{"formula": "zinc-blende InP", "sg": "F-43m", "case": "interstitial H, charge +1, C3v symmetry, local vibrational mode: the highest of 4 found about its light atoms, mainly a stretch of P-H", "xc": "r2SCAN meta-GGA", "remark": "further local modes may be missing; the neighbours' giving way would lower it by roughly 1%", "anharmonic fundamental wavenumber without mode coupling [cm^-1]": 2296, "anharmonic v = 0 → 2 transition wavenumber [cm^-1]": 4545, "anharmonic fundamental frequency with H replaced by D [cm^-1]": 1657, "ν(H)/ν(D) (anharmonic)": 1.386, "relative anharmonic shift from the harmonic wavenumber [%]": -2.6}
{"formula": "monoclinic ZrO2", "sg": "P21/c", "case": "interstitial H next to interstitial O, charge -1, C1 symmetry, local vibrational mode: the highest of 3, mainly a stretch of O-H", "xc": "r2SCAN meta-GGA", "remark": "the neighbours' giving way would lower it by roughly 2%", "anharmonic fundamental wavenumber without mode coupling [cm^-1]": 3449, "anharmonic v = 0 → 2 transition wavenumber [cm^-1]": 6680, "anharmonic fundamental frequency with H replaced by D [cm^-1]": 2550, "ν(H)/ν(D) (anharmonic)": 1.352, "relative anharmonic shift from the harmonic wavenumber [%]": -5.5}
{"formula": "monoclinic hafnium(IV) oxide", "case": "(H(i) + Ti(Hf)) complex, charge +1, C1 symmetry, local vibrational mode: the highest of 2, mainly a stretch of O-H", "xc": "r2SCAN meta-GGA", "anharmonic fundamental wavenumber without mode coupling [cm^-1]": 3405, "anharmonic v = 0 → 2 transition wavenumber [cm^-1]": 6628, "anharmonic fundamental frequency with H replaced by D [cm^-1]": 2510, "ν(H)/ν(D) (anharmonic)": 1.356, "relative anharmonic shift from the harmonic wavenumber [%]": -4.9}
{"formula": "alpha-quartz SiO2", "sg": "P3221", "case": "F on O's site next to interstitial H, charge 0, C1 symmetry, local vibrational mode: the highest of 4, mainly a stretch of Si-H", "xc": "r2SCAN meta-GGA", "anharmonic fundamental wavenumber without mode coupling [cm^-1]": 2464, "anharmonic v = 0 → 2 transition wavenumber [cm^-1]": 4883, "anharmonic fundamental frequency with H replaced by D [cm^-1]": 1779, "ν(H)/ν(D) (anharmonic)": 1.386, "relative anharmonic shift from the harmonic wavenumber [%]": -1.9}
{"formula": "CuAu-I ordered GaInAs2", "case": "(H(i) + Si(Ga)) complex, In and Ga in alternate (001) planes (the real alloy is mostly random), charge 0, Cs symmetry, local vibrational mode: the highest of 5, mainly a stretch of Si-H", "xc": "r2SCAN meta-GGA", "remark": "the neighbours' giving way would lower it by roughly 1%", "anharmonic fundamental wavenumber without mode coupling [cm^-1]": 1859, "anharmonic v = 0 → 2 transition wavenumber [cm^-1]": 3632, "anharmonic fundamental frequency with H replaced by D [cm^-1]": 1352, "ν(H)/ν(D) (anharmonic)": 1.375, "relative anharmonic shift from the harmonic wavenumber [%]": -4.5}
{"formula": "Si (elemental silicon)", "case": "(H(i) + H(i)) complex, charge 0, nearly D2d symmetry, local vibrational mode: the highest of 4, mainly a stretch of H-H", "xc": "r2SCAN meta-GGA", "anharmonic fundamental wavenumber without mode coupling [cm^-1]": 3427, "anharmonic v = 0 → 2 transition wavenumber [cm^-1]": 6469, "anharmonic fundamental wavenumber with deuterium substituted for both hydrogen atoms [cm^-1]": 2502, "ν(H)/ν(D) (anharmonic)": 1.370, "relative anharmonic shift from the harmonic wavenumber [%]": -9.5}
{"formula": "2H-tungsten(IV) sulfide", "case": "(H(i) + C(S)) complex, 2H polytype, at the measured lattice, charge -1, C3v symmetry, local vibrational mode: the highest of 4, mainly a stretch of C-H", "xc": "r2SCAN meta-GGA", "anharmonic fundamental wavenumber without mode coupling [cm^-1]": 2976, "anharmonic v = 0 → 2 transition wavenumber [cm^-1]": 5824, "anharmonic fundamental frequency with H replaced by D [cm^-1]": 2215, "ν(H)/ν(D) (anharmonic)": 1.343, "relative anharmonic shift from the harmonic wavenumber [%]": -4.1}
{"formula": "MgO (magnesium monoxide)", "case": "(H(i) + B(Mg)) complex, charge 0, C3v symmetry, local vibrational mode: the highest of 4, mainly a stretch of B-H", "xc": "r2SCAN meta-GGA", "anharmonic fundamental wavenumber without mode coupling [cm^-1]": 2976, "anharmonic v = 0 → 2 transition wavenumber [cm^-1]": 5875, "anharmonic fundamental frequency with H replaced by D [cm^-1]": 2204, "ν(H)/ν(D) (anharmonic)": 1.351, "relative anharmonic shift from the harmonic wavenumber [%]": -2.5}
{"formula": "Si2N2O", "sg": "Cmc21", "case": "O on N's site next to interstitial H, charge 0, C1 symmetry, local vibrational mode: the highest of 2, mainly a stretch of Si-H", "xc": "r2SCAN meta-GGA", "anharmonic fundamental wavenumber without mode coupling [cm^-1]": 2309, "anharmonic v = 0 → 2 transition wavenumber [cm^-1]": 4566, "anharmonic fundamental frequency with H replaced by D [cm^-1]": 1669, "ν(H)/ν(D) (anharmonic)": 1.384, "relative anharmonic shift from the harmonic wavenumber [%]": -2.3}
{"formula": "β-trisilicon tetranitride", "case": "(H(i) + P(Si)) complex, charge -2, C1 symmetry, local vibrational mode: the highest of 2, mainly a stretch of N-H", "xc": "r2SCAN meta-GGA", "remark": "the neighbours' giving way would lower it by roughly 3%", "anharmonic fundamental wavenumber without mode coupling [cm^-1]": 3127, "anharmonic v = 0 → 2 transition wavenumber [cm^-1]": 6044, "anharmonic fundamental frequency with H replaced by D [cm^-1]": 2326, "ν(H)/ν(D) (anharmonic)": 1.344, "relative anharmonic shift from the harmonic wavenumber [%]": -5.9}
{"formula": "zircon-type hafnium(IV) silicate", "case": "(H(i) + V(Si)) complex, charge -3, C1 but nearly Cs symmetry, local vibrational mode: the only one, mainly a stretch of O-H", "xc": "r2SCAN meta-GGA", "remark": "the neighbours' giving way would lower it by roughly 1%", "anharmonic fundamental wavenumber without mode coupling [cm^-1]": 3202, "anharmonic v = 0 → 2 transition wavenumber [cm^-1]": 6153, "anharmonic fundamental frequency with H replaced by D [cm^-1]": 2381, "ν(H)/ν(D) (anharmonic)": 1.345, "relative anharmonic shift from the harmonic wavenumber [%]": -6.7}
{"formula": "bixbyite In2O3", "sg": "Ia-3", "case": "C on O's site next to interstitial H, charge -1, C1 symmetry, local vibrational mode: the highest of 4, mainly a stretch of C-H", "xc": "r2SCAN meta-GGA", "anharmonic fundamental wavenumber without mode coupling [cm^-1]": 2918, "anharmonic v = 0 → 2 transition wavenumber [cm^-1]": 5711, "anharmonic fundamental frequency with H replaced by D [cm^-1]": 2164, "ν(H)/ν(D) (anharmonic)": 1.348, "relative anharmonic shift from the harmonic wavenumber [%]": -4.1}
{"formula": "Ge (germanium)", "case": "(O(i) + H(i)) complex, at the measured lattice, charge +1, C2 symmetry, local vibrational mode: the highest of 5, mainly a stretch of O-H", "xc": "r2SCAN meta-GGA", "anharmonic fundamental wavenumber without mode coupling [cm^-1]": 3247, "anharmonic v = 0 → 2 transition wavenumber [cm^-1]": 6208, "anharmonic fundamental frequency with H replaced by D [cm^-1]": 2417, "ν(H)/ν(D) (anharmonic)": 1.343, "relative anharmonic shift from the harmonic wavenumber [%]": -7.2}
{"formula": "HfZrO4", "sg": "Pc", "case": "C on O's site next to interstitial H, polar orthorhombic phase, Hf and Zr in alternate (001) planes, charge +1, at a 3-fold site of O, C1 symmetry, local vibrational mode: the highest of 4, mainly a stretch of C-H", "xc": "r2SCAN meta-GGA", "remark": "the structure may be metastable in r2SCAN", "anharmonic fundamental wavenumber without mode coupling [cm^-1]": 2930, "anharmonic v = 0 → 2 transition wavenumber [cm^-1]": 5739, "anharmonic fundamental frequency with H replaced by D [cm^-1]": 2169, "ν(H)/ν(D) (anharmonic)": 1.351, "relative anharmonic shift from the harmonic wavenumber [%]": -4.0}
{"formula": "ZnO (zinc monoxide)", "case": "(H(i) + Cu(Zn)) complex, charge +1, Cs symmetry, local vibrational mode: the highest of 4, mainly a stretch of O-H", "xc": "r2SCAN meta-GGA", "anharmonic fundamental wavenumber without mode coupling [cm^-1]": 3336, "anharmonic v = 0 → 2 transition wavenumber [cm^-1]": 6461, "anharmonic fundamental frequency with H replaced by D [cm^-1]": 2468, "ν(H)/ν(D) (anharmonic)": 1.352, "relative anharmonic shift from the harmonic wavenumber [%]": -5.9}
{"formula": "alpha-Al2O3", "sg": "R-3c", "case": "Ge on Al's site next to interstitial H, charge 0, C3 symmetry, local vibrational mode: the highest of 2, mainly a stretch of Ge-H", "xc": "r2SCAN meta-GGA", "anharmonic fundamental wavenumber without mode coupling [cm^-1]": 2311, "anharmonic v = 0 → 2 transition wavenumber [cm^-1]": 4586, "anharmonic fundamental frequency with H replaced by D [cm^-1]": 1655, "ν(H)/ν(D) (anharmonic)": 1.397, "relative anharmonic shift from the harmonic wavenumber [%]": -1.8}